(100) germanium with a 2×1 dimer reconstruction and every dimer atom singly H-terminated, etch step (*Ge)2GeF2 + HF(g) + NH3(g) → (*Ge)GeF3 + *GeH + NH3(g) (HF breaking the Ge-Ge back bond, with NH3 as the proton's relay; once the site has reacted with 1 HF), simulation cell of 1.28 nm² by r2SCAN+rVV10 => zero-point contribution to the activation barrier measured from the adsorbed reactant -0.09 eV, zero-point energy correction to the TS energy with respect to the isolated reactants 0.05 eV, zero-point vibrational energy (ZPVE) correction to the coadsorption energy of the two unreacted molecules 0.14 eV, ZPE(separated products) − ZPE(separated reactants) 0.01 eV